Calculated properties

| Crystal | Symmetry | Case | Theory | Result |
|---|---|---|---|---|
| ordered In0.75Ga0.25As0.5Sb0.5 | Pmm2 | (001)-plane biaxial strain: +1.5% | HSE06 hybrid DFT | calculated bandgap energy 0.2 eV |
| Cs5AuAs2 | R-3m | - | MN15-L | conduction-band effective mass 0.43 m_e |